Simulation summary

formula; symmetry; case; functional; remark; result; measured
SnGe5; No. 20; -; BEEF-vdW; -; electronic density of states near the Fermi level (within about 0.4 eV) 0.051 states/eV per atom; -
FePd3; R-3m; -; DFT (LDA); -; "electronic density of states near the Fermi level (within about 0.2 eV) 0.993 states/eV per atom; average Fermi velocity 3.512 10⁵ m/s; spin polarization P close to the Fermi level -27.88 %; maximum local spin moment 3.052 μ_B"; FePd3 (Cu3Au type, Pm-3m): ordered moment = 2.7 μB (for Fe)
H3CdSI3; No. 1; isolated sheet, 4 layers thick; DFT (LDA); -; theoretical minimum direct energy gap 1.232 eV; -
In2Ga2Se3Te; Cm; neutral Te-on-Se antisite (site 2 of 3), 48-atom cell, from the pure elements; optPBE-vdW; doubtful: it includes the strain energy of another functional's geometry; E_form 0.71 eV; -
AlSe; No. 166; -; rVV10; doubtful: it relaxed to a cell whose proportions differ from the given one's by over 8%; bulk modulus K 31 GPa; -
ordered Hg0.25Zn0.75S0.75Se0.25; No. 156; -; hybrid DFT (HSE06); -; ΔHf -0.75 eV per atom; -
KNa2Sb; -; (110) thin film, ~8 Å thick; HISS+SOC; -; E_vac − E_VBM 3.42 eV; -
Ba2TlNbO6; No. 148; neutral point defect V_Ba, 40-atom cell, chemical potentials of the pure elements; MS0; doubtful: it includes the strain energy of another functional's geometry; E_form 9.33 eV; -
Ba2HfSe4; P21/m; neutral Se vacancy (site 1 of 3), 28-atom cell; DFT (r2SCAN); -; "mean radial displacement of the defect's first coordination shell (positive outward) 0.070 angstrom; maximum host-atom displacement 0.151 angstrom"; -
BaCuSn; P4/nmm; -; DFT (r2SCAN); -; ΔHf -0.43 eV per atom; -
AuBiTe(001); No. 198; 13.8 Å slab; HSE12s; -; theoretical energy gap 0.00 eV; -
Sc5Rh6Ga; No. 71; -; r²SCAN+SOC; -; electronic density of states near the Fermi level (within about 0.4 eV) 0.302 states/eV per atom; -
Ga2SiS(110); No. 122; 7.8 Å slab; MACE-MPA-0 (machine-learned potential); -; specific surface energy 0.57 J/m²; -
beta-Nb2C; -; point defect La_Nb, 5.56% La-doped; hybrid DFT (HSE06); -; electronic density of states near the Fermi level (within about 0.4 eV) 0.414 states/eV per atom; -
In7N2P2Sb3; No. 160; neutral point defect V_In (site 5 of 7), 42-atom simulation cell; AM05; -; electronic density of states near the Fermi level (within about 0.4 eV) 0.248 states/eV per atom; -
MoCr(311); No. 227; 5.4 Å slab; PET-OMat-S (machine-learned potential); -; specific surface energy 3.08 J/m²; -
NpOs2Si2; I4/mmm; (100) surface, 4.1 Å film; DFT-PBEsol; -; magnetization M 0.42 μ_B/atom; -
LaRuNAs(100); No. 129; 4.0 Å slab; MVS; -; electronic density of states near the Fermi level (within about 0.2 eV) 0.623 states/eV per atom; -
Hf2Sn3Se10; No. 12; isolated sheet, 2 layers thick; rVV10; -; "average nearest-neighbor distance ⟨dNN⟩ 2.731 angstrom; vertical height h between the lowest and highest atoms 9.464 angstrom; mean interlayer distance 6.209 angstrom"; -
Y2SiSe; P4/mmm; neutral Y vacancy (next to 2 Se and 4 Si), 32-atom cell; DFT (r2SCAN); -; electronic density of states near the Fermi level (within about 0.4 eV) 0.322 states/eV per atom; -
SrCl4; No. 2; -; DFT (r2SCAN); doubtful; me* 1.93 m_0; -
NaAgCd2In2S6; No. 6; -; DFT (r2SCAN); -; direction-averaged hole mass mh (harmonic mean) 0.587 m_0; -
scheelite-type CaMoO4; I41/a; (001) surface, 11.3 Å film; hybrid DFT (HSE06); -; electron affinity 3.71 eV; -
Li3SmBi2; P-3m1; -; hybrid DFT (HSE06); -; "electronic density of states near the Fermi level (within about 0.2 eV) 0.538 states/eV per atom; spin polarization P close to the Fermi level 47.66 %; maximum local spin moment 5.755 μ_B"; -